First-principles data

4H-SiC [P63mc], Rh on Si's site, 4H polytype, charge 0, spin 1/2, on the hexagonal site of Si, about Cs symmetry, nucleus: Si with 4 C at 1.84 to 1.89 Å, 3.12 Å from the atom with the most spin, mean of 2 alike by HSE (remark: the isotropic part lacks core polarization) → isotropic hyperfine interaction with the ²⁹Si nucleus 11.7 MHz, axial component b of the ²⁹Si hyperfine tensor (A∥ = a + 2b) -0.50 MHz
silicon (Si), Au–In complex (Au_Si–In_Si), charge +1, spin 1/2, about Cs symmetry, nucleus: Si with 3 Si at 2.33 to 2.37 Å and 1 Au at 2.43 Å, 4.15 Å from the atom with the most spin, mean of 2 alike by PBEsol on HSE06 geometries (remark: rough, as it's sensitive to the k-mesh; the isotropic part lacks core polarization) → isotropic hyperfine interaction with the ²⁹Si nucleus -11.8 MHz, axial component b of the ²⁹Si hyperfine tensor (A∥ = a + 2b) -6.15 MHz
low quartz (silica), Sn–Zr complex (Sn_Si–Zr_Si), charge +1, spin 1/2, about C1 symmetry, nucleus: Si with 4 O at 1.61 to 1.62 Å, 4.73 Å from the atom with the most spin by r2SCAN on HSE06 geometries (remark: the isotropic part lacks core polarization) → isotropic hyperfine interaction with the ²⁹Si nucleus 0.81 MHz, axial component b of the ²⁹Si hyperfine tensor (A∥ = a + 2b) -0.09 MHz
zinc-blende SiGe [F-43m], Au on Si's site, an ordered alloy, charge 0, spin 1/2, about Cs symmetry, nucleus: Si with 4 Ge at 2.35 to 2.40 Å, 4.78 Å from the atom with the most spin by DD-PBE0 on HSE06 geometries (remark: not the lowest state that a search found; the ground state is unsure; sensitive to the k-mesh; rough, as it's sensitive to the k-mesh; the isotropic part lacks core polarization) → isotropic hyperfine interaction with the ²⁹Si nucleus 4.17 MHz, axial component b of the ²⁹Si hyperfine tensor (A∥ = a + 2b) 0.91 MHz
β-silicon nitride, Mg–Si complex (Mg_Si–Si_N), charge 0, spin 1/2, on the N site with 3 Si at a mean 1.73 Å, about Cs symmetry, nucleus: Si with 3 N at 1.75 to 1.76 Å, with the most spin by DD-PBE0 on HSE06 geometries (remark: the isotropic part lacks core polarization) → isotropic hyperfine interaction with the ²⁹Si nucleus -636 MHz, axial component b of the ²⁹Si hyperfine tensor (A∥ = a + 2b) -33.7 MHz
gallium arsenide (GaAs), Si–H complex (Si_Ga–H_i), charge +1, spin 1/2, about C3v symmetry, nucleus: Si with 1 H at 1.54 Å and 3 As at 2.36 Å, part of the defect, 3.4 Å from the atom with the most spin by DD-PBE0 on HSE06 geometries (remark: this charge is never the stable one; the isotropic part lacks core polarization) → isotropic hyperfine interaction with the ²⁹Si nucleus -226 MHz, axial component b of the ²⁹Si hyperfine tensor (A∥ = a + 2b) -25.7 MHz
wurtzite GaN [P63mc], Cd on Ga's site next to Si on Ga's site, charge +1, spin 1/2, about C1 symmetry, nucleus: Si with 4 N at 1.74 to 1.80 Å, part of the defect, 3.92 Å from the atom with the most spin by PBEsol on HSE06 geometries (remark: the isotropic part lacks core polarization) → isotropic hyperfine interaction with the ²⁹Si nucleus 1.04 MHz, axial component b of the ²⁹Si hyperfine tensor (A∥ = a + 2b) -0.09 MHz
monoclinic zirconia, Si–vacancy complex (Si_Zr–v_O), charge -1, spin 1/2, on the O site with 3 Zr at a mean 2.09 Å, about C1 symmetry, nucleus: Si with 2 O at 1.69 to 1.72 Å and 1 Zr at 2.77 Å, part of the defect and with the most spin by PBEsol on HSE06 geometries (remark: the isotropic part lacks core polarization) → isotropic hyperfine interaction with the ²⁹Si nucleus -617 MHz, axial component b of the ²⁹Si hyperfine tensor (A∥ = a + 2b) -53.2 MHz
hafnium silicate (HfSiO4) [I41/amd], missing Si atom, charge +2, spin 2, about Cs symmetry, nucleus: Si with 5 O at 1.65 to 1.86 Å, part of the defect, 3.28 Å from the atom with the most spin by r2SCAN on HSE06 geometries (remark: a lower, rearranged state exists; the state is in doubt; the isotropic part lacks core polarization) → isotropic hyperfine interaction with the ²⁹Si nucleus 10.2 MHz, axial component b of the ²⁹Si hyperfine tensor (A∥ = a + 2b) -0.10 MHz
hexagonal boron nitride, Si replacing B, at the measured lattice, charge 0, spin 1/2, about C3v symmetry, nucleus: Si with 3 N at 1.69 Å, part of the defect and with the most spin by HSE (remark: the isotropic part lacks core polarization) → isotropic hyperfine interaction with the ²⁹Si nucleus -806 MHz, axial component b of the ²⁹Si hyperfine tensor (A∥ = a + 2b) -61.9 MHz
sinoite (disilicon dinitride oxide), Ni replacing Si, charge 0, spin 2, about C1 symmetry, nucleus: Si with 1 O at 1.61 Å and 3 N at 1.71 to 1.75 Å, 3.09 Å from the atom with the most spin by DD-PBE0 on HSE06 geometries (remark: the isotropic part lacks core polarization) → isotropic hyperfine interaction with the ²⁹Si nucleus 6.49 MHz, axial component b of the ²⁹Si hyperfine tensor (A∥ = a + 2b) -0.26 MHz
wurtzite AlN [P63mc], Si on Al's site next to Zr on Al's site, charge +1, spin 1/2, about C1 symmetry, nucleus: Si with 4 N at 1.73 to 1.79 Å, part of the defect, 3.25 Å from the atom with the most spin by PBEsol on HSE06 geometries (remark: the isotropic part lacks core polarization) → isotropic hyperfine interaction with the ²⁹Si nucleus -42.6 MHz, axial component b of the ²⁹Si hyperfine tensor (A∥ = a + 2b) -1.96 MHz